Simulation summary

InBiCa<sub>2</sub>O<sub>6</sub> [P2<sub>1</sub>/c] by r²SCAN => Ca-projected mean phonon frequency 209 1/cm, Bi-projected mean phonon frequency 162 1/cm, In-projected mean phonon frequency 175 1/cm, O-projected mean phonon frequency 384 1/cm
MgGeF<sub>4</sub> [C2] by r2SCAN+rVV10 => Mg-projected mean phonon frequency 344 1/cm, Ge-projected mean phonon frequency 172 1/cm, F-projected mean phonon frequency 291 1/cm
CuAsSe [Pbcn] by r²SCAN => Cu-projected mean phonon frequency 131 1/cm, As-projected mean phonon frequency 170 1/cm, Se-projected mean phonon frequency 156 1/cm
BaSe2S [P-421m] by r2SCAN+rVV10 => Ba-projected mean phonon frequency 80 1/cm, Se-projected mean phonon frequency 126 1/cm, S-projected mean phonon frequency 232 1/cm
CuBa<sub>2</sub>O<sub>2</sub>Br [R-3m] by r2SCAN+rVV10 => Ba-projected mean phonon frequency 97 1/cm, Cu-projected mean phonon frequency 172 1/cm, O-projected mean phonon frequency 368 1/cm, Br-projected mean phonon frequency 88 1/cm
CuCsC<sub>2</sub> [P4<sub>2</sub>/mmc] by r²SCAN => Cs-projected mean phonon frequency 50 1/cm, Cu-projected mean phonon frequency 164 1/cm, C-projected mean phonon frequency 624 1/cm
orthorhombic CoErO<sub>3</sub> by r2SCAN+U => Er-projected mean phonon frequency 142 1/cm, Co-projected mean phonon frequency 332 1/cm, O-projected mean phonon frequency 480 1/cm
SrAs3 [C2/m] by r2SCAN+rVV10 => average phonon frequency ⟨ω⟩ 143 1/cm, Debye temp. (from avg. phonon frequency) 274 K, maximum phonon gap 34 1/cm, phonon zero-point energy E<sub>ZP</sub> 26.6 meV per atom, c<sub>v</sub> at 298 K 0.305 J g⁻¹ K⁻¹